First-principles data

[optB88-vdW//r²SCAN+rVV10] bare TiN(100), reaction IMe → C5H7N2* + H* (by C-H scission, with the H going to the surface's N; IMe = 1,3-dimethylimidazol-2-ylidene), 1.16 nm² cell (remark: r2SCAN+rVV10 missed its lab check on barriers): transition-state energy relative to the adsorbed state = 1.07 eV, transition-state energy relative to the separated reactants = -0.46 eV
[rev-vdW-DF2//r²SCAN+rVV10] Si(100)(2×1)-H, one H atop each dimer atom, etch step (*Si)2(*SiH)SiF + H2O2(g) → (*Si)2SiF(OH) + *SiH(OH) (H2O2 breaking the Si-Si dimer bond), lateral cell area of 1.18 nm² (remark: r2SCAN+rVV10 missed its lab check on barriers; a higher saddle may lie on the way; a lower path may exist; a structure isn't fully relaxed; other bonds change too): Ea from an intermediate = 1.87 eV, transition-state energy relative to the separated reactants = 0.63 eV, backward barrier from an intermediate = 6.06 eV
[optB88-vdW//r²SCAN+rVV10] Si0.5Ge0.5(100), with OH on each dimer's Si and H on its Ge, on alternate sides of the row, reaction Ge-H* + aniline → Ge-NHPh* + H2, lateral cell area: 1.22 nm² (remark: r2SCAN+rVV10 missed its lab check on barriers; one random arrangement of the alloy): transition-state energy relative to the adsorbed state = 1.69 eV, transition-state energy relative to the separated reactants = 0.83 eV
[RPBE//r²SCAN+rVV10] NiAl(110) with 4.3 F per nm² on its terrace, etch step *NiF + *F → NiF2(g) (the Ni is an adatom, and takes F from the terrace), lateral cell area of 0.92 nm² (remark: not checked against measurements; a higher saddle may lie on the way): kinetic barrier = -0.18 eV, activation energy of the reverse reaction, measured from the adsorbed products = -0.06 eV